First-principles data

At the transition-state theory on HSE06-D3(BJ)//r2SCAN+rVV10 level, bis(ethylcyclopentadienyl)ruthenium adsorbed on a full inhibitor layer of aniline (bound by aniline → aniline*; 0.9 per nm²) on amorphous Al2O3 with 7.2 F per nm² (1.11 nm² cell) (remark: not checked against measurements; one patch of a glass that a learned potential made; the slab has a lower form; with estimated vibrations) shows a Arrhenius activation energy of molecular desorption (250 °C) of 0.88 eV, a log10 of the rate constant of molecular desorption in s⁻¹ (150 °C) of 7.7, a log10 of the rate constant of molecular desorption in s⁻¹ (250 °C) of 9.7 and a log10 of the rate constant of molecular desorption in s⁻¹ (350 °C) of 11.1.

According to transition-state theory on optB88-vdW//r2SCAN+rVV10, bis(cyclopentadienyl)ruthenium adsorbed on Si(100)-(2×1) surface with one OH and one H per dimer and all OH groups aligned on one side of the row (1.18 nm² surface unit cell) (remark: not checked against measurements) has a Arrhenius activation energy of molecular desorption (250 °C) of 0.82 eV, a log10 of the rate constant of molecular desorption in s⁻¹ (150 °C) of 6.8, a log10 of the rate constant of molecular desorption in s⁻¹ (250 °C) of 8.7, a log10 of the rate constant of molecular desorption in s⁻¹ (350 °C) of 9.9 and a log10 of the rate constant of molecular desorption in s⁻¹ (450 °C) of 10.8.

According to transition-state theory on HSE06-D3(BJ)//r2SCAN+rVV10, RuO4 adsorbed on amine-functionalized monoclinic HfO2(001) bearing 3.8 bridging NH2 and 3.8 bridging OH groups per square nanometer (1.06 nm² surface unit cell) (remark: not checked against measurements; includes a rearrangement of the surface; the slab has a lower form) has a Arrhenius activation energy of molecular desorption (250 °C) of 0.47 eV, a log10 of the rate constant of molecular desorption in s⁻¹ (150 °C) of 11.6 and a log10 of the rate constant of molecular desorption in s⁻¹ (250 °C) of 12.7.

At the transition-state theory on optB88-vdW//r2SCAN+rVV10 level, MoOCl4 adsorbed on TiN(111), with a full layer of NH in the places of the next N (0.93 nm² cell) (remark: not checked against measurements; crowded by its periodic images; the adsorbed molecule is an ion) shows a Arrhenius activation energy of molecular desorption (250 °C) of 2.47 eV, a log10 of the rate constant of molecular desorption in s⁻¹ (150 °C) of -12.7, a log10 of the rate constant of molecular desorption in s⁻¹ (250 °C) of -7.1, a log10 of the rate constant of molecular desorption in s⁻¹ (350 °C) of -3.3 and a log10 of the rate constant of molecular desorption in s⁻¹ (450 °C) of -0.5.

At the transition-state theory on optB88-vdW//r2SCAN+rVV10 level, tetrakis(tert-butoxo)hafnium adsorbed on amorphous Si2N2O (1.7 NH2/nm², 3.4 OH/nm², 3.4 NH/nm²) (1.18 nm² surface unit cell) (remark: not checked against measurements; a lower, reacted state exists; crowded by its periodic images; one patch of a glass that a learned potential made; the slab has a lower form) shows a Arrhenius activation energy of molecular desorption (250 °C) of 1.52 eV, a log10 of the rate constant of molecular desorption in s⁻¹ (150 °C) of 4.5, a log10 of the rate constant of molecular desorption in s⁻¹ (250 °C) of 8.0, a log10 of the rate constant of molecular desorption in s⁻¹ (350 °C) of 10.3 and a log10 of the rate constant of molecular desorption in s⁻¹ (450 °C) of 12.0.

At the transition-state theory on r2SCAN+rVV10 level, tricarbonyl(trimethylenemethane)ruthenium adsorbed on a full inhibitor layer of (dimethylamino)trimethylsilane (bound by SiMe3(NMe2) + H* → SiC3H9* + C2H7N; 2.5 per nm²), less one molecule per cell, on low-cristobalite SiO2(101) carrying 4.9 single (non-geminal) silanols per nm² (1.63 nm² surface unit cell) (remark: not checked against measurements; with estimated vibrations) shows a Arrhenius activation energy of molecular desorption (250 °C) of 0.64 eV, a log10 of the prefactor of molecular desorption in s⁻¹ (250 °C) of 17.6, a log10 of the rate constant of molecular desorption in s⁻¹ (150 °C) of 9.9, a log10 of the rate constant of molecular desorption in s⁻¹ (250 °C) of 11.4 and a log10 of the rate constant of molecular desorption in s⁻¹ (350 °C) of 12.3.

According to transition-state theory on optB88-vdW//r2SCAN+rVV10, tetrakis(ethylmethylamido)hafnium adsorbed on pristine TiC(100) (1.21 nm² surface unit cell) (remark: not checked against measurements; crowded by its periodic images) has a Arrhenius activation energy of molecular desorption (250 °C) of 2.27 eV, a log10 of the rate constant of molecular desorption in s⁻¹ (150 °C) of -2.5, a log10 of the rate constant of molecular desorption in s⁻¹ (250 °C) of 2.7, a log10 of the rate constant of molecular desorption in s⁻¹ (350 °C) of 6.2 and a log10 of the rate constant of molecular desorption in s⁻¹ (450 °C) of 8.7.

According to transition-state theory on r2SCAN+rVV10, H2 adsorbed on amorphous Ta2O5 with 4.7 OH per nm², carrying the product of O-H* + Mo(NMe2)4 → O-Mo(NMe2)3* + HNMe2 (with further changes of bonds) (1.27 nm² surface unit cell) (remark: not checked against measurements; one patch of a glass that a learned potential made; the precursor's own reaction is doubtful; the slab has a lower form) has a Arrhenius activation energy of molecular desorption (250 °C) of 0.05 eV, a log10 of the prefactor of molecular desorption in s⁻¹ (250 °C) of 13.5, a log10 of the rate constant of molecular desorption in s⁻¹ (150 °C) of 12.9, a log10 of the rate constant of molecular desorption in s⁻¹ (250 °C) of 13.0, a log10 of the rate constant of molecular desorption in s⁻¹ (350 °C) of 13.1 and a log10 of the rate constant of molecular desorption in s⁻¹ (450 °C) of 13.1.

At the transition-state theory on r2SCAN+rVV10 level, hydridodimethylaluminium adsorbed on bare ruthenium(0001) (1.01 nm² surface unit cell) shows a Arrhenius activation energy of molecular desorption (250 °C) of 2.94 eV, a log10 of the prefactor of molecular desorption in s⁻¹ (250 °C) of 18.8, a log10 of the rate constant of molecular desorption in s⁻¹ (150 °C) of -16.2, a log10 of the rate constant of molecular desorption in s⁻¹ (250 °C) of -9.5, a log10 of the rate constant of molecular desorption in s⁻¹ (350 °C) of -5.0 and a log10 of the rate constant of molecular desorption in s⁻¹ (450 °C) of -1.7.

According to transition-state theory on r2SCAN+rVV10, WF6 adsorbed on a full inhibitor layer of acetylacetone (enol) (bound by Hacac → C5H7O2* + ½ H2; 2.7 per nm²), less one molecule per cell, on bare tungsten(110) (1.48 nm² surface unit cell) (remark: not checked against measurements; with estimated vibrations) has a Arrhenius activation energy of molecular desorption (400 °C) of 2.52 eV, a log10 of the prefactor of molecular desorption in s⁻¹ (400 °C) of 17.7, a log10 of the rate constant of molecular desorption in s⁻¹ (250 °C) of -6.6, a log10 of the rate constant of molecular desorption in s⁻¹ (400 °C) of -1.1 and a log10 of the rate constant of molecular desorption in s⁻¹ (550 °C) of 2.3.

At the transition-state theory on HSE06-D3(BJ)//r2SCAN+rVV10 level, tetrakis(dimethylamido)hafnium adsorbed on a full inhibitor layer of benzoic acid (bound by PhCOOH + NH2* → C7H5O2* + NH3; 4.3 per nm²) on amorphous Si3N4, surface groups: 4.3 NH2/nm² + 4.3 NH/nm² (1.16 nm² surface unit cell) (remark: not checked against measurements; one patch of a glass that a learned potential made; the slab has a lower form; with estimated vibrations) shows a Arrhenius activation energy of molecular desorption (250 °C) of 0.68 eV, a log10 of the rate constant of molecular desorption in s⁻¹ (150 °C) of 10.9 and a log10 of the rate constant of molecular desorption in s⁻¹ (250 °C) of 12.5.

At the transition-state theory on rev-vdW-DF2//r2SCAN+rVV10 level, bis(ethylcyclopentadienyl)ruthenium adsorbed on a full inhibitor layer of (dimethylamino)trimethylsilane (bound by SiMe3(NMe2) → SiC5H14N* + ½ H2; 2.0 per nm²), less one molecule per cell, on uncovered t-W2N(001), β-Mo2N prototype (1.46 nm² surface unit cell) (remark: not checked against measurements; its electronic state is in doubt; the slab has a lower form; with estimated vibrations) shows a Arrhenius activation energy of molecular desorption (250 °C) of 0.99 eV, a log10 of the rate constant of molecular desorption in s⁻¹ (150 °C) of 7.7, a log10 of the rate constant of molecular desorption in s⁻¹ (250 °C) of 10.0 and a log10 of the rate constant of molecular desorption in s⁻¹ (350 °C) of 11.5.